Formula; System; Method; Remark; Lowest-formation-energy charge state with the Fermi level at the valence band edge of amorphous In2O3 [e]; Stable charge state with the Fermi level at the conduction band minimum of a-In2O3 [e]
interstitial-type O defect near the boundary of non-crystalline HfO2 on non-crystalline In2O3; a-HfO2, 2.4 Å from interface 1, neighbours 1 Hf + 2 O at q = +2, 2 Hf + 2 In at q = -2; DFT-r2SCAN; "one site in one model; shallow levels aren't counted; the defect moves or rebonds away from this site"; 1; -2